DFT results

With ωB97X-D3(BJ), we obtain for gaseous Ph⁻ (singlet, anion of: phenyl radical) a Hirshfeld partial atomic charge on the carbon without a bonded hydrogen neighbour of -0.41 e, a lowest sum of Hirshfeld atomic charges over one CH group of -0.14 e and a highest sum of Hirshfeld atomic charges within one CH group of -0.10 e.
Calculations on gaseous C2H (name: ethynyl radical) with ωB97X-D3(BJ) yield a Hirshfeld partial atomic charge on the carbon without a bonded hydrogen neighbour of -0.01 e, a stockholder (Hirshfeld) charge on the CH group of 0.01 e, a net Hirshfeld spin on the carbon centre with no bonded hydrogen neighbours of 1.03 and a Hirshfeld group spin population ρ_spin(CH) of -0.03.